Calculated properties

compound, space group, method, result
MgFe2PdO6, R3, r²SCAN+U, density ρ 5.43 g/cm^3; formation energy ΔE_cp relative to the most competing phases 16 meV/atom
cadmium gold tin sulfide CdAu2SnS4, P2/c, r2SCAN, density ρ 6.55 g/cm^3; formation energy ΔE_cp relative to the most competing phases 26 meV/atom; crystal binding energy relative to isolated atoms 3.28 eV/atom
scandium thallium oxide Sc5Tl2O2, P4/mmm, r2SCAN, density ρ 6.62 g/cm^3; formation energy ΔE_cp relative to the most competing phases 13 meV/atom; crystal binding energy relative to isolated atoms 4.98 eV/atom; Fermi-level density of states 0.36 per eV per atom
TlPb2LaSnSe5, R3m, r2SCAN, density ρ 6.89 g/cm^3; formation energy ΔE_cp relative to the most competing phases 24 meV/atom; crystal binding energy relative to isolated atoms 3.76 eV/atom